First-principles data

Calculations on the reaction SiH4(g) → SiH3* + H* (dissociative adsorption) at two neighbouring rebonded atoms at a step's foot (bare Si and bare Si) on otherwise H-covered Si(001)-2×1 with rebonded SB steps (4.73 nm² cell) with rev-vdW-DF2//r2SCAN+rVV10 (remark: r2SCAN+rVV10 missed its lab check on barriers) yield a barrier height referenced to the adsorbed state of -0.06 eV, a transition-state energy relative to the separated reactants of -0.29 eV, a reverse barrier of 2.18 eV and an overall kinetic barrier (largest cumulative energy climb between any state and a later one) of 0.00 eV.
With scalar-relativistic CCSD(T), we obtain for an isolated pair of neutral Mo and Ru atoms (lowest electronic state found, head-on collision, by centre-of-mass energy) (remark: not checked against measurements) an apsis of the collision at 300 eV of 0.904 Å, an apsis of the collision at 1000 eV of 0.679 Å and an apsis of the collision at 3000 eV of 0.4813 Å.
With ωB97M-V//r2SCAN+rVV10, we obtain for the reaction O-H* + SiH(NMe2)3 → O-Si(NMe2)3* + H2 (first ligand exchange) on α-cristobalite SiO₂(101) terminated by 4.9 non-geminal single silanol groups per nm² (surface cell area 1.63 nm²) (remark: r2SCAN+rVV10 missed its lab check on barriers) a barrier height referenced to the adsorbed state of 1.95 eV, a transition-state energy relative to the separated reactants of 0.97 eV, an Ea,rev (from adsorbed products) of 2.91 eV and an overall activation energy, largest rise from any state to a later one, with desorption included of 1.95 eV.
Calculations on the gas-phase reaction CH3NHCH2CH2N(CH3)CH3 → CH3N(CH3)CH2CH2NCH2 + H2 with CCSD(T)//PBE0-D3(BJ) (remark: not checked against measurements) yield a reaction enthalpy at 298 K of 96.3 kJ mol⁻¹.
Calculations on the gas-phase reaction IrH(PF3)4 → IrH(PF3)3 + PF3 with ωB97M-V//PBE0-D3(BJ) (remark: not checked against measurements) yield a reaction enthalpy at 298 K of 168.7 kJ mol⁻¹.
With r2SCAN+rVV10, we obtain for an O atom (in C5HF6O2; bonded to C, and to Hf of the surface) of reacted hexafluoroacetylacetone (enol) (split into C5HF6O2 (on Hf) and H (on O)) on amorphous HfO₂ with 6.7 OH groups/nm² (coverage = 0.84/nm2) (remark: one small patch, and a learned potential made the glass; other products may be lower) a d(O–C) of 1.26 Å, an O–Hf bond length to the surface of 2.31 Å and a vertical distance above the highest heavy atom of the adsorbate-free surface of -1.0 Å.
With HSE06 (partly with r2SCAN force constants) + T-matrix and Boltzmann transport, we obtain for a sulfur-on-phosphorus substitution in cubic AlP (1×10²⁰ cm⁻³ of defects in the +1 charge state, neglecting phonon-carrier scattering) (remark: the same calculation in r2SCAN missed its lab check on dopants that give free carriers) an average mass-only phonon-defect scattering rate at 1 THz of 5.5e-05 ns⁻¹, an average mass-only phonon-defect scattering rate at 1.5 THz of 0.00030 ns⁻¹, an average mass-only phonon-defect scattering rate at 2 THz of 0.0011 ns⁻¹, an average mass-only phonon-defect scattering rate at 3 THz of 0.0093 ns⁻¹, an average mass-only phonon-defect scattering rate at 4 THz of 0.047 ns⁻¹ and an average mass-only phonon-defect scattering rate at 6 THz of 0.058 ns⁻¹.
Calculations on TiO₂:Hf (rutile, 4 Hf_Ti in 8 f.u.) (one special quasirandom structure, stress-free, monoclinic Cm, axes of the ideal rutile cell ordered a ≤ b) with LDA (remark: the same calculation in r2SCAN+rVV10 missed its lab check; the cell is polar, so this may be a frozen ferroelectric's response; undoped rutile TiO2 comes out much too soft) yield an ω_soft (E ∥ a) of 181 cm^-1, an ω_soft (E ∥ b) of 181 cm^-1, a polar soft-mode frequency ωSM along c of 81 cm^-1, a soft-mode fraction of the ionic dielectric constant along a of 0.47, a soft-mode share of the b-axis lattice permittivity of 0.47 and a c-axis soft-mode contribution normalized to the c-axis ionic dielectric constant of 0.28.
With r2SCAN, we obtain for the asymmetric 27.8° grain boundary (2 -8 7)/(-10 4 1) (Σ13) in fluorite AuAl2 (remark: may depend on the cell's size) a largest interstitial void radius (void center to nearest nucleus) of 2.63 Å.
With optB88-vdW//rev-vdW-DF2, we obtain for adsorbed SiCl₄ on Cu(111) (remark: the same calculation in rev-vdW-DF2 missed its lab check) an energy of adsorption (negative = exothermic) of -0.51 eV and a formation energy taking HCl(g), SiH₄(g) and H₂(g) as reference states of -3.77 eV.
Calculations on the (110) surface plane of cubic As1 Ga1 (F4̄3m) (bulk cleaved between layers separated by 2.00 Å, 18.0 Å slab with Ga and As in each outermost layer, after relaxation in the 1×1 cell, Ga lying 0.68 Å inward of the outermost atom) with r2SCAN yield an outward displacement from the ideal bulk position of -0.45 Å, a lateral displacement relative to the bulk-terminated position of 0.40 Å, a QTAIM atomic charge of 0.66 e and a d_min(Ga-As) of 2.423 Å.
Calculations on the isolated neutral Zr–Au diatomic system (collision: head-on, energy: CM frame, electronic state: lowest found) with scalar-relativistic Hartree-Fock (remark: not checked against measurements) yield an apsis of the collision at 1000 eV of 0.727 Å and an apsis of the collision at 3000 eV of 0.530 Å.
With r2SCAN+rVV10//rev-vdW-DF2, we obtain for solid Ga2(C2H4S2)2(Me)2 (C2H4S2 has SMILES [S-]CC[S-]) (molecular solid, P1̄, 1 f.u. per primitive cell) (remark: the same calculation in rev-vdW-DF2 missed its lab check on differences between like compounds; melting and decomposition are ignored; a free molecule has an imaginary mode) a log10 of the vapor pressure in Pa at 25 °C of -6.3, a log10 of the vapor pressure in Pa at 125 °C of -0.5, a log10 of the vapor pressure in Pa at 175 °C of 1.4, a log10 of the vapor pressure in Pa at 225 °C of 2.9 and a T_sub(P_vap = 1 Torr) of 471 K.
Calculations on one Rh atom on free-standing monolayer 1H-MoSe2 with O in place of one Se of the upper face with rev-vdW-DF2 on r2SCAN+rVV10 geometries (remark: not checked against measurements) yield a penetration barrier from above, relative to the landing site of 1.57 eV and an out-of-plane diffusion barrier across the sheet from the bottom side, from the landing site of 1.82 eV.
Calculations on Al_Rh at the asymmetric Σ75 (3 4̄ 0)/(2 1̄1 10) GB (θ = 52.2°) in CsCl-structured RhAl (antisites at 3.01 at./nm² in the lowest-energy distribution found) with PBEsol (remark: not checked against measurements) yield an average segregation energy per antisite atom relative to a substitutional site in bulk RhAl (negative if bound) of -2.29 eV.
With PBE0-D3(BJ)//ωB97X-D3(BJ), we obtain for gaseous Li(OH) (name: hydroxolithium) (remark: not checked against measurements; more diffuse functions might bind the anion more) an adiabatic EA of 0.32 eV and an E(neutral) − E(anion) at the anion's equilibrium geometry of 0.32 eV.
Calculations on a free-standing (101) film of 8 cation layers cut from polar orthorhombic (Pca21) ZrO2 (polar axis c, with 2 × (O replaced by 2 F) on each face per 37 Å² cell) with r2SCAN+rVV10 (remark: not checked against measurements; it may have no barrier to the lower form; only metastable) yield a relative change in interlayer spacing from the bulk value for cation layers 1 and 2 (layer 1 at the positive face of the polarisation) of -17.0 %, a relative change in interlayer spacing from the bulk value for cation layers 2 and 3 (layer 1 at the positive face of the polarisation) of 12.5 %, a relative change in interlayer spacing from the bulk value for cation layers 3 and 4 (layer 1 at the positive face of the polarisation) of -3.0 %, a relative change in interlayer spacing from the bulk value for cation layers 4 and 5 (layer 1 at the positive face of the polarisation) of 2.3 %, a relative change in interlayer spacing from the bulk value for cation layers 5 and 6 (layer 1 at the positive face of the polarisation) of -0.3 % and a relative change in interlayer spacing from the bulk value for cation layers 6 and 7 (layer 1 at the positive face of the polarisation) of 2.4 %.
With r2SCAN-D4/SMD//B3LYP-D4, we obtain for the aqueous reaction of HF plus H₃O⁺ with B(OH)₂-OSi(OH)₃ (a cluster representing borosilicate glass) that breaks the B-O bond (3 extra explicit H2O, [preassociated etchant] = 1 M, associative mechanism) (remark: this method missed its lab check; the change with temperature is unreliable) a log10 of the pseudo-first-order Eyring rate constant per bond in s⁻¹ at 80 °C and 1 mol/L preassociated etchant of 4.9.
With PBE0-D3(BJ)/SMD//B3LYP-D4, we obtain for the aqueous cleavage of the Nb-N bond of NbO(OH)2-NHNbO(OH)2 (a cluster model of the oxidised surface of a nitride of Nb) by H2O2 (keeping its O-O bond) (3 further explicit waters, etchant at 1 mol/L, a path on which the metal first binds the new group) (remark: this method missed its lab check; the change with temperature is unreliable; rough, as its top isn't a saddle; the metal has fewer neighbors than in many solids, so may react far more easily than its film; the metal may hold too few waters; ωB97M-V's barriers on metals are below measured ones; forms with a further bridge, which can be much lower, were left out) a decadic logarithm of the Eyring–Polanyi rate per bond in s⁻¹ at 80 °C with etchant at 1 mol dm⁻³ of 8.5.
Calculations on the gas-phase dissociation MgCl(OtBu)⁺ → MgCl + OtBu⁺ (rearranged) with ωB97M-V//ωB97X-D3(BJ) (remark: not checked against measurements) yield a dissociation energy D_0 of 0.99 eV.
Calculations on the wet-etch step in which HF and H₃O⁺ in water jointly break the Ge-O bond of the GeO₂ cluster model Ge(OH)₃-OGe(OH)₃ (3 extra explicit H2O, [preassociated etchant] = 1 M, associative mechanism) with PBE0-D3(BJ)/SMD//B3LYP-D4 (remark: this method missed its lab check) yield a ΔG‡(25 °C, largest rise from reactants or any earlier minimum) of 32.6 kJ mol⁻¹ and a log10 of the pseudo-first-order Eyring rate constant per bond in s⁻¹ at 25 °C and 1 mol/L preassociated etchant of 7.1.
With CCSD(T)//PBE0-D3(BJ), we obtain for the gas-phase reaction ZnH(vinyl) → ZnH2 + C2H2 (remark: not checked against measurements) a Δ‡H at 298 K (one step) of 228.2 kJ mol⁻¹.
With RPBE//rev-vdW-DF2, we obtain for MoO2I adsorbed on Mo(321) (remark: the same calculation in rev-vdW-DF2 missed its lab check; some starts fell apart, so it may be short-lived) an energy of adsorption (negative = exothermic) of -4.94 eV and a formation energy referenced to solid Mo and gas-phase HI, H₂O and H₂ of -3.68 eV.
Calculations on a magnesium-on-hafnium substitution in triclinic Hf1 O4 Zr1 (P1̄) (alloy with ordered site occupancies) with r2SCAN with HSE06 band edges + a polaron self-interaction correction (remark: a charge may not be stable; such peaks were too low in GaN) yield a PL band maximum ħω_max for radiative capture of a CBM electron in charge state -1 of 2.95 eV.